Computed values

Calculations on tetragonal SrRuO$_{3}$ [I4/mcm] ((001) in-plane biaxial strain of -3%) with PBEsol (remark: doubtful) yield an energy relative to the unstrained cell of 21.24 meV/atom and a mean in-plane stress, positive in tension of -8.518 GPa.